a-InGaZnO4, O atom (bonded to 1 In, 1 Ga and 1 Zn; to 1 In, 1 Ga and 2 Zn without the defect; 2.38 Å from the defect) at an O vacancy (charge +2; the missing O was bonded to 2 In and 2 Zn; nearest metals Zn at 2.2 Å, In at 2.3 Å, In at 2.4 Å, Zn at 2.5 Å and Zn at 3.4 Å) by r2SCAN meta-GGA (remark: not checked against measurements; a learned potential made the glass; without the cell's charged background, about 0.2 eV higher per unit of positive charge; with the core hole its sign may differ) => initial-state contribution to the O 1s binding energy shift from the average over O atoms in the defect-free film 0.22 eV, O 1s BE shift (initial state only, same atom, defective minus pristine) 0.29 eV